DFT results

At the DFT-PBE level, ordered ZnSe0.5Te0.5 in P3m1, trigonal shows a cell parameter a of 4.201 Å, a cell length c of 6.900 Å, a ρ of 5.310 g/cm³, a mean nearest-neighbour (NN) spacing of 2.532 Å and an average distance between Se and its 4 nearest neighbours of 2.527 Å.

According to SevenNet-0 (machine-learned potential), CoNiTa4 in P4/nmm, tetragonal (SL with (m, n) = (2, 2)) has an E_f of 0.14 eV/atom.

At the rev-vdW-DF2 level, a sheet of WO2 (two layers, turned 180°, O over W) shows a computed bandgap energy of 1.23 eV.

At the DFT-r2SCAN level, ordered Ta0.5Nb0.5WCN in Pmm2, orthorhombic (SL with (m, n) = (1, 1)) shows an E_f of -0.76 eV/atom.

At the DFT-PBEsol level, ordered ThPSe0.5S0.5 in P2_1/m, monoclinic (SL with (m, n) = (2, 2)) shows a computed bandgap energy of 0.00 eV.

At the HSE03 level, lead titanate in Amm2, orthorhombic shows a computed bandgap energy of 2.81 eV.

At the DFT-PBEsol level, ordered In0.25Ga0.75As0.5Sb0.25P0.25 in Pm, monoclinic (SL with (m, n) = (1, 1)) shows a ρ of 5.251 g/cm³, a mean nearest-neighbour (NN) spacing of 2.460 Å, a cell parameter a of 6.788 Å, a cell parameter along the b axis of 4.106 Å, a cell length c of 7.110 Å and a lattice angle β of the conventional cell of 90.22 deg.

At the SevenNet-l3i5 (machine-learned potential) level, MgZnO2 in Pmc21 shows a volume of 12.3 Å³/atom.

At the HSE06@PBE level, lithium tellurite in Cc, monoclinic shows a computed bandgap energy of 3.83 eV.

At the DFT-PBEsol level, ordered In0.25Ga0.5Al0.25As0.5P0.5 in Pm, monoclinic (SL with (m, n) = (3, 3)) shows a directionally averaged hole effective mass (harmonic mean) of 0.158 m_0.

According to RPBE, NiFe2Co in P-6m2, hexagonal has an E_f of 0.04 eV/atom.

According to HSE06@PBE, ordered RbLiSe0.5S0.5 in P2_1/m, monoclinic (SL with (m, n) = (2, 2)) has a computed bandgap energy of 3.47 eV.

According to MACE-MPA-0 (machine-learned potential), ordered Zr0.5Ti0.5N in P4/nmm, tetragonal (SL with (m, n) = (4, 4)) has a volume of 11.1 Å³/atom.

At the DFT-PBE level, PdIrCo2Si4 in Pm, monoclinic (SL with (m, n) = (2, 2)) shows an E_f of -0.58 eV/atom.

At the SevenNet-l3i5 (machine-learned potential) level, ordered ZnTe0.25Se0.25S0.5 in Pm, monoclinic (SL with (m, n) = (2, 2)) shows an E_f of -0.65 eV/atom.

At the LAK level, a sheet of MoS2 (two layers, parallel, S over S) shows an electron affinity χ of 4.22 eV.

At the rev-vdW-DF2 level, a two-dimensional crystal of B2CTe (bilayer, parallel stacking, B over Te) (remark: doubtful) shows a work function of 3.19 eV.

According to SevenNet-l3i5 (machine-learned potential), TaWMo2P4 in Pmm2 has an incompressibility of 231 GPa.

At the DFT-PBEsol level, Zr2NbNiSi4 in Pm shows a density of states N(E) averaged over approximately EF ± 0.4 eV of 0.468 states/eV per atom.

According to DFT-r2SCAN, ordered Mo0.25W0.75 in R-3m, rhombohedral has a volume of 15.8 Å³/atom.

According to DFT-r2SCAN, ordered In0.5Ga0.5AlO3 in Pm, monoclinic (SL with (m, n) = (2, 2)) has a computed bandgap energy of 3.19 eV.

At the revPBE level, TaNbC in P3m1, trigonal shows an E_f of -0.62 eV/atom.

According to r2SCAN+rVV10, a two-dimensional crystal of WSeTe (two monolayers stacked with a 180° twist, selenium above tellurium) (remark: doubtful) has an electron affinity χ of 3.35 eV.

According to PBEsol+D3(BJ)+SOC, a two-dimensional crystal of SnSSe (two monolayers stacked with a 180° twist, selenium above sulfur) (remark: doubtful) has an electron affinity χ of 5.76 eV.

At the PET-OMat-S (machine-learned potential) level, Ni2PtSi in Pmm2, orthorhombic shows an incompressibility of 210 GPa.

At the PBE+D3(BJ) level, ordered WS1.5Se0.5 in P3m1, trigonal shows a directionally averaged hole effective mass (harmonic mean) of 0.689 m_0.

According to r2SCAN+D3(BJ), a two-dimensional crystal of ordered In0.5Ga0.5S has a computed bandgap energy of 2.45 eV.

According to HSEsol, a two-dimensional crystal of PbSb2Te4 (bilayer, parallel stacking, Te over Te) has an E_vac − E_VBM of 5.25 eV.

According to DFT (LDA), a two-dimensional crystal of GeSSe has a computed bandgap energy of 0.00 eV.

At the PET-OMAD-S (machine-learned potential) level, HfZrCN in Pm, monoclinic (SL with (m, n) = (2, 2)) shows an E_f of -1.51 eV/atom.

At the HSEsol level, InAl2As2Bi in P3m1 shows a computed bandgap energy of 0.00 eV.

According to DFT-PBE, CoNiCu in Imm2, orthorhombic has a net spin moment of 0.78 Bohr magnetons per atom.